Calculated properties

Si at the C site near the interface of nitrided SiO2 over 4H-SiC(11-20) (at a depth of 2.1 Å in the 4H-SiC from interface 2, site bound to 4 Si) was studied in r²SCAN (remark: one site in one model; the same calculation in HSE06 missed its lab check), where its +1/0 CTL referenced to the 4H-SiC VBM equals 0.00 eV.